| Crystal | Theory | Breaking B-Cl bond distance at the TS [Å] | Rigid-slab imaginary frequency at the first-order saddle point, given as a positive number [cm^-1] | net Bader charge of the adsorbate at the transition state [e] | ZPVE correction to the forward barrier height [eV] |
|---|---|---|---|---|---|
| dissociation of adsorbed BCl₃ into adsorbed BCl₂ and Cl on Ir(111) | rev-vdW-DF2 | 2.41 | 182 | -0.25 | -0.01 |
| dissociation of adsorbed BH₂Cl into adsorbed BH₂ and Cl on Rh(111) | rev-vdW-DF2 | 2.50 | 123 | -0.24 | -0.02 |